[PET-OMAD-S (machine-learned potential)] Cs2GeClBr3 (#71): Hill shear modulus = 8.20 GPa, polycrystalline Young's modulus (Hill) = 21.38 GPa, VRH Poisson's ratio = 0.303, polycrystalline longitudinal sound velocity = 2.682 km s⁻¹, speed of sound (shear waves, polycrystal) = 1.425 km s⁻¹, ΘD (elastic) = 143.5 K
[PET-OMat-S (machine-learned potential)] Ti2MoSeTe5 (#8) (remark: doubtful: it includes the strain energy of another functional's geometry): ΔHf = -0.51 eV/atom
[DFT (r2SCAN)] Ru3OsTe4Se4 (#12), +1.5% uniaxial deformation along [100]: maximum first-shell Os–neighbour separation r_max = 2.612 Å, average transverse strain = -0.387 %
[DFT (r2SCAN)] AuNa2AsS4 (Pmn21): theoretical density = 3.968 g/cm³, mean nearest-neighbour distance = 2.375 Å, a-axis lattice constant = 7.688 Å, b-axis lattice constant = 6.930 Å, lattice parameter c = 7.008 Å, average distance from the Au site to its 4 nearest neighbors = 2.816 Å